Rb4CdI6 (space group Im-3m, no. 229) was studied in r²SCAN+rVV10, where its crystal density equals 3.78 g cm⁻³, its E_hull (compound itself excluded from the hull) equals 53 meV/atom and its cohesive energy per atom equals 2.61 eV per atom.